## tetragonal bismuth cobalt sulfide (BiCoS3) (space group P4mm), uniaxial ε_[001] = +2%, ε⊥ = 0
GGA-PBEsol results
density of states within about 0.2 eV of the Fermi level: 0.773 states/eV per atom
energy relative to the unstrained cell: 1.842 meV/atom
uniaxial stress, positive in tension: 1.687 GPa

## trigonal titanium(IV) oxide (space group P3_221), +0.8% (0001) biaxial strain
PET-OMAD-S (machine-learned potential) results
energy relative to the unstrained cell: 0.484 meV/atom
mean in-plane stress, positive in tension: 0.503 GPa

## Al4SbAs3 (space group P-43m), +1.5% biaxial strain in the (001) plane, other dimensions held
r²SCAN results
calculated smallest direct gap: 1.042 eV

## CdI2-type hafnium(IV) selenide
rev-vdW-DF2 results
remark: without LO-TO splitting
highest zone-center phonon: 215 cm⁻¹